First-principles data

According to PBEsol ΔSCF on r²SCAN+rVV10 geometries, a C atom (in C9H15Pt; bonded to 2 H and C, and to 2 Ru of the surface) of the adsorbed product of the step Pt(MeCp)Me3 → C9H15Pt* + H* (Pt(MeCp)Me3 dissociates at a C-H bond of the ring's methyl) on (2×2)-O/Ru(0001) (0.25 ML, hcp hollow) (θ = 0.99 nm⁻²) (remark: not checked against measurements; the product may have lower forms) has a core-level C 1s binding-energy shift (relative to C bonded to 3 H and C in gaseous Pt(MeCp)Me3, after adding the adsorbate-free surface's work function) of -1.43 eV.

At the DFT (r2SCAN) level, a free-standing 0.67 nm thick (010) film of NiSi in Pnma (4 atomic layers, with 3.5 H atoms/nm² adsorbed in an ordered layer on the top face, 300 K, current along [100]) (remark: not checked against measurements) shows a ballistic conductance per width of 4.21 G₀/nm, a ballistic conductance per cross-sectional area of 0.489 ×10¹⁵ S/m², a ratio to the bulk's ballistic conductance per area of 0.756, a ratio to the bulk's conductivity (at the same constant relaxation time) of 0.467 and a ratio to the clean film's ballistic conductance (along the same crystal direction) of 0.717.

At the PBE0-D3(BJ)//ωB97X-D3(BJ) level, gaseous Mo(NtBu)(NH2)2 (name: diamido(tert-butylimido)molybdenum) (remark: not checked against measurements; a ground state's spin is unsure) shows a vertical ionization energy of 5.90 eV, an adiabatic ionization energy of 5.89 eV and an adiabatic electron affinity of 0.77 eV.

At the r²SCAN+rVV10 level, the band of the N-H stretch of hydrogen-bonded NH2 bonded to Al (3 modes per cell) on AlN(0001) with 0.75 ML NH2 and 0.25 ML NH3 on the top-layer Al atoms (A_cell = 1.0 nm²) (remark: the slab has an unscreened polarization field) shows a harmonic wavenumber (intensity-weighted mean) of 3390 cm-1 and a harmonic wavenumber with D in place of H of 2462 cm-1.

At the DFT (r2SCAN) level, F trapped at a vacancy of N in Ti2N in P42/mnm (F next to 6 Ti) shows a vibrational energy ħω of F in the fixed host (lowest of three modes) of 41 meV, a vibrational energy ħω of F in the fixed host (middle of three modes) of 42 meV and a vibrational energy ħω of F in the fixed host (highest of three modes) of 49 meV.

At the DD-r²SCAN level, N on Ga's site in wurtzite GaN in P63mc (in its lowest form at each charge) (remark: not checked against measurements) shows a lowest principal value of the elastic dipole (positive if it expands the crystal) (charge 0) of -15.5 eV, a middle principal value of the elastic dipole (positive if it expands the crystal) (charge 0) of -15.5 eV and a highest principal value of the elastic dipole (positive if it expands the crystal) (charge 0) of 7.4 eV.

According to hybrid DFT (HSE06), Be on C's site in 4H-SiC in P63mc (on the 2a site with 4 Si neighbours at a mean 1.89 Å) has a zero phonon line (hole capture at charge -1) of 1.67 eV, a relaxation energy (hole capture at charge -1) of 0.40 eV, a mean phonon energy (hole capture at charge -1) of 83 meV, a lower bound on the Huang Rhys factor (hole capture at charge -1) of 4.8, a classical barrier to nonradiative capture (hole capture at charge -1) of 1.01 eV and an emission peak if radiative (hole capture at charge -1) of 1.27 eV.

According to PBEsol ΔSCF on r²SCAN+rVV10 geometries, a C atom (bonded to 3 H and C) of intact adsorbed Si(nPr)(OMe)3 on surface of dried amorphous SiO2, with exposed Si atoms under strain and 1.4 free OH per square nanometre (θ = 0.69 nm⁻²) (remark: not checked against measurements; one small patch, and a learned potential made the glass; the surface is metastable, as it has a lower form) has a core-level C 1s binding-energy shift (relative to C bonded to 3 H and C in gaseous Si(nPr)(OMe)3) of 0.54 eV.

At the DFT (PBEsol) level, migration of the helium interstitial in osbornite (titanium mononitride) (path: the lowest for long-range travel) (remark: not checked against measurements) shows a lowest principal value of the saddle's elastic dipole less the ground state's orientation average (positive if it expands the crystal) of -8.4 eV, a middle principal value of the saddle's elastic dipole less the ground state's orientation average (positive if it expands the crystal) of 6.4 eV and a highest principal value of the saddle's elastic dipole less the ground state's orientation average (positive if it expands the crystal) of 13.6 eV.

According to ωB97M-V//r²SCAN+rVV10, the reaction Hf* + THF(g) → Hf(THF)* at a top Hf atom (originally bonded to 6 F) on HfF4(100) (1.52 nm² cell) (remark: not checked against measurements) has a reaction energy of the ligand's uptake of -1.80 eV.

At the RPBE//r²SCAN+rVV10 level, the reaction HCl(g) → Cl(surface) + 1/2 H2(g) on RuAl(110) + 16.0 Cl/nm² (adsorbed on the bare surface) (A = 1.00 nm² per surface cell) (remark: r2SCAN+rVV10 missed its lab check; a rebuilt layer, which a real surface needn't reach; r2SCAN+rVV10's magnetism here may be an artefact) shows a mean reaction energy (from zero up to this coverage) of -0.40 eV.

According to harmonic transition-state theory on r²SCAN+rVV10//rev-vdW-DF2, the dissociation of Al(CH3CH(CH2)CH3)Cl2* into AlCl2* and CH3CH(CH2)CH3* on Al-terminated Al3Ta(110) (remark: the same calculation in rev-vdW-DF2 missed its lab check on barriers) has a log10 of the forward rate constant in s⁻¹ (200 °C) of 6.5, a log10 of the forward rate constant in s⁻¹ (300 °C) of 7.9, a log10 of the forward rate constant in s⁻¹ (400 °C) of 8.6, a log10 of the backward rate constant in s⁻¹ (300 °C, per site at unit coverages) of 13.1 and a log10 of the reaction probability per collision from the gas (300 °C) of 0.0.